{"compound": "Zn4ScBa", "space_group": "#191", "method": "r2SCAN", "unscreened plasma energy of free electrons [eV]": 3.15, "least unscreened plasma energy over polarisations [eV]": 1.53, "lowest plasmon [eV]": 10.98, "plasmonic quality −ε1/ε2 at 633 nm": 0.15, "sunlight absorbed by an opaque piece [%]": 44, "daylight through a 10 nm film [%]": 33}
{"compound": "Ga2Mg2Ca2Sr", "space_group": "#166", "method": "r2SCAN", "unscreened plasma energy of free electrons [eV]": 2.17, "least unscreened plasma energy over polarisations [eV]": 2.05, "lowest plasmon [eV]": 10.96, "plasmonic quality −ε1/ε2 at 633 nm": 0.19, "sunlight absorbed by an opaque piece [%]": 46, "daylight through a 10 nm film [%]": 25}